First-principles data

Ga2In3P4Sb (space group Cm, #8), (0 1 0) face, slab thickness = 6.2 Å by HSE06 → calculated bandgap 1.1 eV
CaPdMnGe2 (space group I-4m2) by PBEsol+SOC → calculated bandgap 0.0 eV
Te (space group Pm-3m, #221) by OFR2 → calculated bandgap 0.0 eV [measured: Te (hexagonal, P3121): band gap = 0.33 eV]
In3Ag8 (space group C2/m, #12), (1 0 0) face, slab thickness = 9.0 Å by HSE06 → calculated bandgap 0.0 eV
LaYSbO2 (space group I4mm), (100) surface, 9.8 Å film by HSE12 → calculated bandgap 0.0 eV
HfScTe4 (space group P2/m, #10), isolated sheet, 1L by HSE12 → calculated bandgap 0.0 eV
BiCaO2I (space group I4mm, #107), (1 0 0) face, slab thickness = 6.0 Å by HSE06 → calculated bandgap 1.4 eV
In2Te3 (space group C2/m), sheet, 2 layers by HSE06+D3 → calculated bandgap 1.4 eV [measured: bulk In2Te3 (α, F-43m): band gap = 1.1 eV (298 K)]